Mg2HgZn2Se5 (I-4m2), (100)-oriented surface, 4.1 Å film; SOGGA; electron affinity: 3.70 eV
Pb4Cd2Se5Te (P-3m1), (10-10)-oriented surface, 11.0 Å film; LAK; electron affinity: 4.20 eV
Pb2Bi2S5 (P-3m1), sheet, 1 layer; v2-sregTM; electron affinity: 5.22 eV
SnGe2 (I4_1/amd), (001)-oriented surface, 9.0 Å film, hydrogen-capped; r²SCAN; electron affinity: 4.00 eV
Ga2TeSe (P6_3mc), nanosheet, 2 layers; LDA (remark: doubtful); electron affinity: 4.90 eV
Ca2HfO4 (Pbam), (100)-oriented surface, 14.2 Å film; r²SCAN; electron affinity: 2.99 eV
Ca2H3Br (P-3m1), (11-20) surface, 11.6 Å film; SCAN; electron affinity: 1.06 eV
CdZn3S4 (R3m), (11-20)-oriented surface, 9.6 Å film; LDA; electron affinity: 4.14 eV
SrAgBiSe3 (P21/m), (010) surface, 8.4 Å film; GGA-PBEsol; electron affinity: 3.84 eV
Zn4SSe3 (Cm), (010)-oriented surface, 7.9 Å film; r²SCAN; electron affinity: 3.50 eV
CaPtH4 (Immm), (100) surface, 5.8 Å film; TM; electron affinity: 3.47 eV
In5N2P3 (Cm), (010)-oriented surface, 3.9 Å film; GGA-PBEsol; electron affinity: 3.86 eV
Ga4AlSb5 (I-4), (100) surface, 4.8 Å film; GGA-PBEsol; electron affinity: 4.31 eV
Ba2CaS3 (Immm), (100)-oriented surface, 6.4 Å film; TASK; electron affinity: 0.80 eV
SrMgZn2Ge2 (P-3m1), (11-20) surface, 8.6 Å film; HSE; electron affinity: 3.14 eV
Cd2HgZn2Se5 (R3m), (11-20)-oriented surface, 4.2 Å film; r²SCAN+D4; electron affinity: 3.75 eV
ScSe2, slab cut parallel to the (001) plane, about 10 Å thick, with Te for the outermost Se; HSEsol; electron affinity: 3.71 eV
In2Ga4As3Sb3 (P31m), (10-10)-oriented surface, 12.7 Å film; HISS+SOC; electron affinity: 3.78 eV
Mg2RuH6 (Fm-3m), (111)-oriented surface, 15.2 Å film; BLYP; electron affinity: 1.83 eV
InAlBP3 (P3m1), (11-20)-oriented surface, 7.4 Å film; r²SCAN+D4; electron affinity: 4.33 eV
RbNaHg2Br6 (R-3), (11-20)-oriented surface, 3.6 Å film; PBEsol+D3 (remark: doubtful: the cells may differ in a second way, such as a distortion that only some of them made, so their differences needn't come from the stated change); electron affinity: 3.27 eV
In2GaP2As (I-4m2), (100)-oriented surface, 4.1 Å film; HSE; electron affinity: 3.53 eV
SrTiN2 (P4/nmm), (100)-oriented surface, 9.6 Å film; HSE; electron affinity: 1.40 eV
Hf4ZrSe8Te2 (Cm), nanosheet, 2 layers; HSE03 (remark: doubtful: this k-mesh is coarse for a metal); electron affinity: 4.95 eV
Ca4N2ClI (R-3m), (11-20)-oriented surface, 5.5 Å film; GGA-PBEsol; electron affinity: 2.34 eV
Ba2PbF6 (Immm), (100)-oriented surface, 4.3 Å film; HISS; electron affinity: 0.66 eV
CmCl3 (P6_3/m), (0001)-oriented surface, 10.3 Å film; optPBE-vdW; electron affinity: 4.40 eV
Hg2Zn2SeTe3 (P3m1), (11-20) surface, 8.7 Å film; GGA-PBEsol; electron affinity: 4.13 eV
TiMn2S6 (C2/m), sheet, 2 layers; HSE (remark: doubtful: this k-mesh is coarse for a metal); electron affinity: 5.35 eV
SnSSe (C2/c), nanosheet, 3 layers; mBEEF; electron affinity: 5.30 eV
ZrSn2S2Se4 (C2/m), nanosheet, 1 layer; LDA; electron affinity: 5.86 eV
Cd2SnGeAs4 (I-42m), (100)-oriented surface, 5.9 Å film; GGA-PBEsol; electron affinity: 4.69 eV